Task: estimate the r2SCANh result for LiNb13O33 [C2/m].
Answer: heat of formation -2.87 eV/atom

Task: estimate the r2SCAN+rVV10 result for Sc3Sb2Se [Immm].
Answer: shear modulus μ 48 GPa and tensile modulus 118 GPa